Simulation summary

1. monoclinic zirconium(IV) oxide (P2₁/c, monoclinic), pair made of niobium on the zirconium site and carbon on the oxygen site, charge 0, spin 1/2, on the O site with 4 Zr at a mean 2.21 Å, about C1 symmetry, nucleus: Zr with 6 O at 2.04 to 2.32 Å and 1 C at 2.27 Å, 2.27 Å from the atom with the most spin: r2SCAN on HSE06 geometries (remark: hardly checked against measurements for such a metal; this charge is never the stable one; the isotropic part is numerically unsure by about 3 MHz; the isotropic part lacks core polarization; in a test radical the isotropic part was over 25% off the all-electron value) isotropic ⁹¹Zr hyperfine coupling a -20.0 MHz